DFT results

compound & space group & case & theory & computed band gap [eV] \\
\hline
rhombohedral Hg₂Mg₂S₅Sn & R3m & at 4 GPa & HSE & 0.0 \\
monoclinic Ag₄Au₃Mg₂ & C2/m & at 10 GPa & GGA-PBEsol & 0.0 \\
MgPb3S3Se & R3m & - & HSE & 0.7 \\
tetragonal Cl₅MoORb₂ & I4mm & +1% biaxial strain parallel to (110) & r²SCAN & 1.4 \\
monoclinic Cd₄Mg₂S₃Se₂Te & Cm & +1.8% shear deformation between [100] and [010] & BLYP & 1.0 \\
MgMoN2 & P63/mmc & -1.5% biaxial strain in the (0001) plane & PBE0@PBE & 2.3 \\
orthorhombic Cl₄Cu₂Mg & Ama2 & - & HSE & 2.9 \\
W6NiGa & Pm-3 & +1.2% biaxial strain in the (110) plane & GGA-PBEsol & 0.0 \\